When monoclinic Mo$_{2}$Ta$_{6}$Hf [C2/m] is calculated with r²SCAN+SOC (remark: doubtful: it includes the strain energy of another functional's geometry), the formation energy is -0.09 eV per atom.